Crystal; System; Method; Remark; +2/+1 transition energy with respect to the valence-band top of monoclinic HfO₂ [eV]; Thermodynamic transition level (+2/+1) below the monoclinic HfO₂ CBM [eV]; Thermodynamic transition level ε(+2/+1) relative to the valence band maximum of amorphous SiO₂ [eV]; (+2/+1) charge transition level below the CBM of amorphous SiO₂ [eV]; +1/0 transition energy with respect to the valence-band top of monoclinic HfO₂ [eV]; Thermodynamic transition level (+1/0) below the monoclinic HfO₂ CBM [eV]
O interstitial near the m-HfO₂(001)/a-SiO₂ interface; 0.3 Å into the monoclinic HfO2 from interface 2, bonded to 2 O at charge +2, bonded to 2 Hf + 1 Si at charge -2; HSE06; "one site in one model; the defect moves or rebonds away from this site; its depth differs with its charge; this method missed its lab check"; 0.56; 5.12; 1.17; 6.30; 1.92; 3.76